Calculated properties

At the harmonic transition-state theory on r2SCAN+rVV10//rev-vdW-DF2 level, SiH$_{3}$N(CH$_{3}$)$_{2}$* → N(CH$_{3}$)$_{2}$* + SiH$_{3}$* on Mo(321) (remark: the same calculation in rev-vdW-DF2 missed its lab check on barriers; it probably has a faster way to split) shows a log10 k$_{f}$(200 °C) in s⁻¹ of 11.1, a log10 k$_{f}$(300 °C) in s⁻¹ of 11.5, a log10 k$_{f}$(400 °C) in s⁻¹ of 11.7, a log10 of the reverse rate coefficient in s⁻¹ per surface site at 300 °C, for unit coverages of the reacting species of 0.3 and a log10 of the reaction probability per incident gas molecule at 300 °C of 0.0.
At the harmonic transition-state theory on optB88-vdW//rev-vdW-DF2 level, the loss of one Si atom from adsorbed SiCH3 to the Ru(0001) surface, leaving CH3* and Si* (remark: the same calculation in rev-vdW-DF2 missed its lab check on barriers) shows a log10 k$_{f}$(200 °C) in s⁻¹ of 0.5, a log10 k$_{f}$(300 °C) in s⁻¹ of 2.6, a log10 k$_{f}$(400 °C) in s⁻¹ of 4.0 and a log10 of the reverse rate coefficient in s⁻¹ per surface site at 300 °C, for unit coverages of the reacting species of 6.5.